{"compound": "3R-MoSe2", "system": "zirconium-for-molybdenum substitution (Zr_Mo)", "method": "the study of a defect (r2SCAN+rVV10, against HSE06's band edges)", "energy of formation of the defect with the Fermi energy at the gap centre, in the growth limit that favours it [eV]": 1.07, "ΔHf of the defect at EF = E_VBM + Eg/2 on its energetically preferred site, in its most favorable growth limit [eV]": 1.07}
{"compound": "Cu4Ge", "space_group": "I4/m, tetragonal", "system": "(110) face", "method": "r2SCAN meta-GGA", "surface energy γ [J/m2]": 1.3}
{"compound": "Sr3Ag2", "space_group": "R-3, rhombohedral", "system": "(11-20) face", "method": "r2SCAN meta-GGA", "vacuum work function [eV]": 2.5}
{"compound": "Ca3Ni4Si4N3", "space_group": "I4/mmm", "method": "r2SCAN meta-GGA", "shear modulus G [GPa]": 61, "Young's modulus E [GPa]": 159}
{"compound": "RbC4O3N2H4Cl", "space_group": "P2_1/c, monoclinic", "method": "r2SCAN meta-GGA", "shear modulus G [GPa]": 7, "Young's modulus E [GPa]": 18}
{"compound": "Rh9Te16", "space_group": "P2/m, monoclinic", "method": "r2SCAN+rVV10", "compression modulus [GPa]": 67}
{"compound": "NdU2Ni9", "space_group": "R-3m, rhombohedral", "method": "r2SCAN meta-GGA", "ρ [g/cm³]": 11.35, "E_hull (compound itself excluded from the hull) [meV atom⁻¹]": -2, "DOS(EF) [per eV per atom]": 0.75}
{"compound": "BaSrTi2O6", "space_group": "I4mm, tetragonal", "method": "r2SCAN meta-GGA", "calculated energy band gap [eV]": 2.3, "expt.": "Ba0.5Sr0.5TiO3 (alloy, Pm-3m): optical gap 3.96 eV (film)"}
{"compound": "Mg2Al2Po5", "space_group": "C2", "method": "r2SCAN meta-GGA", "net magnetic moment μ [μ_B/atom]": 0.0}
{"compound": "NaAg16Cu7P8S32", "space_group": "I-4, tetragonal", "method": "r2SCANh", "formation enthalpy [eV atom⁻¹]": -0.3}
{"compound": "RuCuGe24Si32P6", "space_group": "P1, triclinic", "method": "r2SCAN meta-GGA", "compression modulus [GPa]": 85}
{"compound": "LaPt6Ga4", "space_group": "P-6m2", "system": "(20-21) surface", "method": "RPBE", "remark": "on the Ga side of (20−21), next to Ga, La and Pt", "activation barrier Ea for N2(ads) dissociation calculated with the RPBE functional [eV]": 2.97, "dissociative adsorption barrier of gas-phase N2 (RPBE) [eV]": 2.85, "RPBE dissociative adsorption energy of N2 (adjacent fragments) [eV]": 2.65, "RPBE transition-state energy for N2 dissociation [eV]": 2.855}
{"compound": "V9Te8", "space_group": "P1, triclinic", "system": "(010) face", "method": "r2SCAN meta-GGA", "surface energy γ [J/m2]": 0.3}
{"compound": "MnPd3Ge2", "space_group": "Pnma, orthorhombic", "method": "r2SCAN meta-GGA", "compression modulus [GPa]": 141}
{"compound": "Fe7Ni2", "space_group": "P-3m1, trigonal", "system": "hydrogen at an interstitial site (H_i)", "method": "r2SCAN meta-GGA", "binding energy of a single interstitial H atom [eV]": -0.43, "ΔV on adding one H atom [Å^3]": 2.8, "change in total magnetic moment of the cell on adding one H atom [Bohr magnetons]": -0.25, "decrease in total magnetic moment on adding one H atom [Bohr magnetons]": 0.25}
{"compound": "CuRuO4", "space_group": "Cmmm", "method": "r2SCAN meta-GGA", "formation enthalpy [eV atom⁻¹]": -0.9}
{"compound": "Li4TiS4", "space_group": "I-42m, tetragonal", "method": "r2SCAN+rVV10", "net magnetic moment μ [μ_B/atom]": 0.0}
{"compound": "orthorhombic CaTiO3", "space_group": "Pnma", "method": "HSE06 hybrid DFT", "calculated smallest direct band-gap energy Eg,dir [eV]": 3.92, "expt.": "smallest direct gap 3.5 eV (orthorhombic perovskite, Gamma-Gamma, approximate)"}
{"compound": "YCuOSe", "space_group": "P4/nmm", "method": "PBE0", "average volume per atom [Å3/atom]": 16}
{"compound": "Hf20VAg3Sn12", "space_group": "P-31m", "method": "DFT (PBEsol)", "average volume per atom [Å3/atom]": 20}
{"compound": "Cu4Al4(TeO4)(SO4)7", "space_group": "Cm, monoclinic", "method": "r2SCANh", "formation enthalpy [eV atom⁻¹]": -1.7}
{"compound": "beta-Sr2SiO4", "space_group": "P2_1/c, monoclinic", "method": "HSE06 hybrid DFT", "calculated smallest direct band-gap energy Eg,dir [eV]": 6.35, "calculated Eg (with SOC) [eV]": 6.31, "ρ [g/cm³]": 4.51, "E_hull (compound itself excluded from the hull) [meV atom⁻¹]": -51, "expt.": "Sr2SiO4 (phase not stated): density 4.5 g/cm³"}
{"compound": "arsenopyrite-type FeSbS", "system": "(010) face, spin-restricted", "method": "r2SCAN+rVV10", "surface energy γ [J/m2]": 1.3}
{"compound": "Sc3HfSi8", "space_group": "Pmm2", "system": "(113) surface", "method": "DFT-LDA", "surface energy γ [J/m2]": 1.7}